Computed values

Crystal; System; Functional; Remark; Isotropic ¹H hyperfine coupling [MHz]; Principal ¹H hyperfine value (smallest in size) [MHz]; Principal ¹H hyperfine value (middle in size) [MHz]; Principal ¹H hyperfine value (largest in size) [MHz]
a-InGaZnO4 at a low density of 4.75 g/cm³; "H atom (neighbours Ga at 1.60 Å (which has 3 O), In at 2.33 Å (4 O); nearest O at 2.74 and 2.78 Å) at an O vacancy holding one H (charge 0; as H on metal; the missing O was bonded to 2 In and 1 Ga; nearest metals Ga at 1.8 Å, In at 2.3 Å, Zn at 2.9 Å, In at 3.0 Å and Ga at 3.1 Å)"; LAK on r2SCAN geometries; "not checked against measurements; a learned potential made the glass; this form is never the stable one in HSE06"; 8.2; 6.3; 6.6; 11.7
a-InGaZnO (In:Ga:Zn = 2:3:1); "H atom (neighbours Ga at 1.62 Å (which has 3 O), Ga at 1.98 Å (4 O); nearest O at 2.58 and 2.62 Å) at an O vacancy holding one H (charge 0; as H on metal; the missing O was bonded to 1 In and 2 Ga; nearest metals Ga at 1.8 Å, Ga at 2.0 Å, In at 2.5 Å, In at 2.6 Å and Ga at 3.5 Å)"; HSE06 on r2SCAN geometries; "not checked against measurements; a learned potential made the glass; it may ionize in a larger cell; this form is never the stable one in HSE06"; 13.4; 10.4; 10.7; 19.0